Calculated properties

- amorphous InGaZnO4 of low density (5.53 g/cm³), Zn atom (neighbours O at 1.87 and 1.98 Å; H at 1.59 Å; nearest metal Zn at 2.64 Å; 1.59 Å from the defect) at an O vacancy holding one H (charge -1; as H on metal; the missing O was bonded to 1 Ga and 2 Zn; nearest metals Zn at 1.2 Å, Zn at 1.8 Å, Ga at 1.9 Å, Zn at 3.3 Å and Ga at 3.8 Å): r2SCAN ΔSCF (remark: not checked against measurements; a learned potential made the glass; it may ionize in a larger cell; metals trap two of the electrons, and in HSE06 such forms are almost never as stable as charge +1; without the cell's charged background, about 0.2 eV higher per unit of positive charge) core-level Zn 2p binding-energy shift (relative to its element's mean in the defect-free film) 0.22 eV
- Ir(CH₂CHCH₂)₃* → Ir(CH₂CHCH₂)₂(CH₂CCH₂)* + H* on Ir(211) precovered with 5.5 H/nm², 1.82 nm² of surface per periodic cell: harmonic transition-state theory on RPBE//rev-vdW-DF2 (remark: any barrier to entering the layer is left out; may be too fast, as any rise to the separated fragments isn't counted) log10 of the reaction probability per collision from the gas (300 °C, if the layer doesn't block it) -7.6
- gas-phase abstraction Rh(EtCp)(chd) + Br → Rh(cyclo[C(CH2CH2)CHCHCHCH])(chd) + HBr, chd: 1,3-cyclohexadiene: PW6B95-D3(BJ)//ωB97X-D3(BJ) (remark: the same calculation in ωB97M-V missed its lab check on transition metals' reaction enthalpies) reaction enthalpy at 298 K 57.3 kJ/mol
- reactant complex of the gas-phase ligand exchange Pt(CH3)2(cod) + AlH(CH3)2 → PtH(CH3)(cod) + Al(CH3)3, singlet; cod: 1,5-cyclooctadiene: r2SCAN-D4//ωB97X-D3(BJ) (remark: not checked against measurements) enthalpy at 298 K relative to the separated reactants -53.5 kJ/mol
- clean (-111)-oriented monoclinic HfO₂ surface, C atom (bonded to 2 C and F; one of 2 alike) of intact adsorbed hexafluorobutadiene, coverage = 0.76/nm2: r2SCAN ΔSCF on r2SCAN+rVV10 geometries (remark: not checked against measurements; at best metastable, as a reacted form is lower) core-level C 1s binding-energy shift (relative to C bonded to 2 C and F in gaseous C4F6) -1.87 eV, initial-state part of the C 1s shift (relative to C bonded to 2 C and F in gaseous C4F6) -0.29 eV, final-state (screening) part of the C 1s shift (relative to C bonded to 2 C and F in gaseous C4F6) -1.58 eV
- amorphous In-Ga-Zn oxide (In:Ga:Zn = 1:4:1), Ga atom (bonded to 4 O; 3.60 Å from the defect) at interstitial H (charge +1; as a hydroxyl; nearest metals Ga at 2.3 Å, In at 2.5 Å, In at 2.5 Å, Ga at 2.6 Å and Ga at 2.8 Å): HSE06 on r2SCAN geometries (remark: such values missed their lab check; a learned potential made the glass) quadrupole coupling C_Q of ⁷¹Ga 12.1 MHz
- Ni-site Co in the Σ5 (210)/[001] symmetric tilt GB of NiAl with the CsCl structure, boundary loaded with 5.45 solute atoms per nm²: PBEsol + Landauer transport (remark: the same calculation in r2SCAN missed its lab check on pure metals' clean boundaries; the solute hardly binds there; the solute's site lies off the boundary plane; what a magnetic solute adds depends strongly on the functional; the functionals differ on the solute's moment; may not be converged; its magnetic state is unsure) specific resistance of one spin channel alone (spin up) 1.97 fΩ m², specific resistance of one spin channel alone (spin down) 2.11 fΩ m²
- the second intermediate in the aqueous cleavage of the Hf-O bond of Hf(OSiH3)2(OH)-OSiH3 (a cluster model of a silicate of Hf) by HCl, 3 further explicit waters, etchant at 1 mol/L, its parts already together, a path on which the metal first binds the new group; at this point: with the bond whole and a new group other than water on the metal: ωB97M-V/SMD//B3LYP-D4 Hf-O Wiberg bond order (bond to the leaving group) 0.32, intrinsic atomic orbital charge on the central Hf 1.62 e, intrinsic atomic orbital charge on the leaving O -0.84 e, Hf-Cl Wiberg bond order (new bond) 0.60
- RuF5 adsorbed on Al/Ru-terminated RuAl(110): rev-vdW-DF2 (remark: this method missed its lab check on binding energies) harmonic free energy of adsorption at 10 Pa (200 °C) -4.02 eV, harmonic free energy of adsorption at 10 Pa (300 °C) -3.74 eV, harmonic free energy of adsorption at 10 Pa (400 °C) -3.46 eV
- Si₄₀O₇₀ model of amorphous SiOₓ with x = 1.75, reaction Si-Si + HCl → Si-Cl + H-Si of one molecule with one Si-Si bond, transition state, at a typical 2.34 Å Si–Si bond, attacked Si bonded to 3 O and 1 Si, leaving Si to 3 O and 1 Si at 102°, 115° and 120° to the bond: r2SCAN+rVV10 (remark: the glass is a bond-switching model; other bonds change too; the highest of 2 saddles) imaginary wavenumber with the rest of the glass held still 657 cm-1, distance from the attacked Si to the leaving Si 2.67 Å, distance from the attacked Si to the molecule's Cl 2.98 Å, distance from the molecule's Cl to the transferred H 1.81 Å, distance from the leaving Si to the transferred H 1.67 Å
- β-Si3N4(0001) with 6.0 F and 6.0 NH per nm², ligand transfer F* + Hhfac → hfac* + HF, which hands hfac to a top Si atom (originally bonded to 3 N and 1 F), 1.50 nm² cell: transition-state theory on ωB97M-V//r2SCAN+rVV10 (remark: r2SCAN+rVV10 missed its lab check on barriers) log10 of the rate constant of crossing the barrier in s⁻¹ (from the adsorbed state, 150 °C) -13.3, log10 of the rate constant of crossing the barrier in s⁻¹ (from the adsorbed state, 250 °C) -8.3, log10 of the rate constant of crossing the barrier in s⁻¹ (from the adsorbed state, 350 °C) -5.0
- Si substituting for C close to the interface between SiO₂ and 4H-SiC(1-100), in 4H-SiC, 2.1 Å from interface 2, site coordinated by 4 Si: HISS (remark: one site in one model; a metastable level in HSE06; includes a wider rearrangement of the stack; its rebonding leaves an atom further out short of a bond; not converged with the cell's size; its depth differs with its charge; the same calculation in HSE06 missed its lab check) transition level above valence band of 4H-SiC (+4/+3) 0.56 eV